Computed values

Task: estimate the rev-vdW-DF2 result for SiFCH3* → CH3* + SiF* on Ru(0001) (remark: not checked against measurements).
Answer: ΔE_r (each adsorbed species calculated separately) -0.48 eV

Task: estimate the RPBE//rev-vdW-DF2 result for Mo–F bond scission of MoF* to Mo* + F* over Mo(111) (remark: this method puts whole depositions too far uphill).
Answer: ΔE_r (each adsorbed species calculated separately) 0.21 eV